First-principles data

Task: estimate the r2SCAN+rVV10 result for LiPbYCl6 (P-31c).
Answer: formation energy from the elements -2.14 eV per atom

Task: estimate the r2SCAN result for Sr3Ga4Ge2 (#12).
Answer: average QTAIM charge of Sr 1.37 e, average QTAIM charge of Ga -0.50 e and average QTAIM charge of Ge -1.05 e

Task: estimate the r2SCAN+rVV10 result for Rb2OsCl4F2 (#139).
Answer: magnitude of the Cl quadrupole coupling constant 33.9 MHz, highest pure quadrupole resonance frequency of chlorine 17.2 MHz, principal EFG component V_zz at the F site 11.8 ×10²¹ V/m² and quadrupole asymmetry parameter for fluorine 0.00

Task: estimate the r2SCAN+U result for CaMnF6 (C2/m).
Answer: ΔE to next VB (same spin) 0.02 eV

Q: What does r2SCAN+rVV10 give for C20H26N4NiO8 (#2)?
A: The effective mass m_n* for electrons 5° away from [110] is 2.7 m0 and the effective mass m_n* for electrons 10° away from [1−10] is 22 m0.

Q: What does r2SCAN+rVV10 give for ScGaI (#164)?
A: The nearest-neighbour spacing d(Ga–Ga) is 2.44 Å, the nearest-neighbour Sc–Ga distance is 2.78 Å and the nearest-neighbour Sc–I distance is 2.98 Å.

Q: What does r2SCAN give for Mg3AgZn (Cmcm)?
A: The average QTAIM charge of Mg is 1.24 e, the average QTAIM charge of Ag is -2.12 e and the average QTAIM charge of Zn is -1.61 e.

Task: estimate the HSE06 result for Er2SiO4Se (Pbcm) (remark: 4f levels left out).
Answer: computed E_g^dir 3.72 eV

Q: What does r2SCAN give for LaTa2O6 (#12)?
A: The magnetic moment is 0.00 μB per atom.

Q: What does r2SCAN give for RbYbP4O12 (#14)?
A: The energy separation between the spin-up and spin-down valence band maxima is 0.21 eV and the CBM offset between the two spin channels is 5.11 eV.

Task: estimate the r2SCAN result for Sc6Pt5Ag (Immm).
Answer: N_3d(E_F) of Sc in states/(eV·Sc atom) 0.64, N_5d(E_F) of Pt in states/(eV·Pt atom) 0.26 and N_4d(E_F) of Ag in states/(eV·Ag atom) 0.076

Task: estimate the r2SCAN result for PdZn2Al (P4/mmm).
Answer: ε_1 at 633 nm -13 and imaginary dielectric function ε_2(633 nm) 19

Task: estimate the r2SCAN result for Ta3NbOs2 (#65).
Answer: computed band gap 0.00 eV

Q: What does r2SCAN + spin-orbit coupling give for ZnBeS2 (#8)?
A: The r2SCAN-calculated gap including spin-orbit effects is 3.49 eV.

Q: What does r2SCAN+rVV10 give for RbHgSb (#194)?
A: The solar absorptance of an opaque sample is 65 %, the T_vis of a 10 nm film is 31 %, the width of the hyperbolic region is 0.00 eV and the mean ε2 over 800–2500 nm (interband only, no Drude term) is 7.8.

Q: What does r2SCAN give for WNi2Si3 (#26)?
A: The C44 is 114 GPa, the C55 is 156 GPa and the C66 is 147 GPa.

Q: What does r2SCAN give for ZrFeNiSi2 (I-4m2)?
A: The C11 is 268 GPa, the C12 is 99.4 GPa, the C13 is 119 GPa, the C33 is 296 GPa, the C44 is 110 GPa and the C66 is 114 GPa.

Task: estimate the r2SCAN result for LaEu3Si4 (#25).
Answer: average volume per atom 25.2 Å³ per atom

Task: estimate the r2SCAN+U result for Cu3GeO4 (#121).
Answer: magnitude of the O quadrupole coupling constant 4.14 MHz and highest pure quadrupole resonance frequency of oxygen 1.16 MHz

Task: estimate the r2SCAN result for MgNi3C (Pm-3m).
Answer: magnetic moment 0.11 μB per atom

Q: What does r2SCAN give for LaCo2P2 (#129)?
A: The maximum ρλ over the transport axes is 45.8 ×10⁻¹⁶ Ω m² and the transport spin polarization is 25 %.

Q: What does r2SCAN+rVV10 give for La5BiAs4 (#139)?
A: The C11 is 117 GPa, the C12 is 59.8 GPa, the C13 is 21.8 GPa, the C33 is 159 GPa, the C44 is 28.7 GPa and the C66 is 67.8 GPa.

Q: What does r2SCAN give for Y4Ru3Cu (#123)?
A: The shear modulus is 47.8 GPa, the elastic modulus (E) is 125 GPa, the Poisson's ratio σ is 0.31, the mass per unit volume is 7.58 g/cm^3, the K is 108 GPa and the elastic anisotropy (universal index) is 0.17.

Task: estimate the r2SCAN+rVV10 result for vendidaite (Al2(SO4)(OH)3Cl·6H2O).
Answer: electron effective mass along b 0.50 m0, electron effective mass along a direction 7° from [001] 0.51 m0 and effective mass of conduction electrons along a direction inclined 7° to the reciprocal lattice vector a* 0.52 m0